When InNiTi<sub>4</sub>N<sub>2</sub> [P-6m2] is calculated with r2SCAN meta-GGA, the electrons per atom (filled shells, Ti 3d) is 2.7, the band centre from the Fermi level (filled shells, Ti 3d) is -2.45 eV, the electrons per atom (filled shells, Ni 3d) is 8.8, the band centre from the Fermi level (filled shells, Ni 3d) is -2.00 eV, the electrons per atom (filled shells, In 5s) is 1.1 and the band centre from the Fermi level (filled shells, In 5s) is -5.94 eV.